Compound, System, Method, Remark, Result
bare Mo(110), "etch step HBr(g) → Br (on 3 Mo) + H (on 3 Mo) (HBr breaking its H-Br bond), 1.12 nm² cell", r2SCAN+rVV10, not checked against measurements, product energy with respect to the separated reactants -2.90 eV
bare W(110), "reaction Hf(MeCp)2Me(OMe) → Hf(MeCp)2(OMe)* + Me* (Hf(MeCp)2Me(OMe) = methoxo(methyl)bis(methylcyclopentadienyl)hafnium), 1.13 nm² cell", rev-vdW-DF2//r2SCAN+rVV10, not checked against measurements, "ΔE_rxn (separated reactants → adsorbed products, surface annealed) -3.72 eV"
"OH/NH-covered β-Si3N4(0001), with 6.0 OH nm⁻² and 6.0 NH nm⁻²", "reaction O-[C3H9Si]* + Hf(NMe2)4 → O-Hf(NMe2)3* + [C3H9Si]NMe2 (Hf(NMe2)4 = tetrakis(dimethylamido)hafnium) at a full inhibitor layer of (dimethylamino)trimethylsilane (bound by SiMe3(NMe2) + H* → SiC3H9* + C2H7N; 2.0 per nm²), less one molecule per cell,, 1.50 nm² cell", optB88-vdW//r2SCAN+rVV10, not checked against measurements; the slab has a lower form, reaction energy from the separated reactants to the adsorbed products -1.41 eV
"SiOCN (amorphous, 11 at% H, model formula Si40O40N18C10H14)", "reaction Si-N + H2 → Si-H + H-N of one molecule with one Si-N bond, lowest found in a search over such bonds", r2SCAN on r2SCAN+rVV10 geometries, the same calculation in r2SCAN+rVV10 missed its lab check on reaction energies; the glass is a bond-switching model, "energy of reaction from the separated gas molecule and glass, negative when energetically favored -0.17 eV"